Computed values

At the HSE06-D3(BJ)//r2SCAN+rVV10 level, the reaction GeH4(g) + Cl* → H* + GeH3Cl(g) (exchange with a surface group; the two bonds swap partners) at a surface Si atom on chlorine-terminated Si(001)-2×1 surface, in-plane strain +3.0% (positive = tensile) (surface cell area 2.51 nm²) (remark: not checked against measurements) shows an energy of adsorption before reaction, with negative values for bound states of -0.16 eV, a reaction energy with both reactants and products at infinite separation of 0.29 eV, an energy of the adsorbed products relative to the separated reactants, before desorption of 0.03 eV and an E_des (product) of 0.26 eV.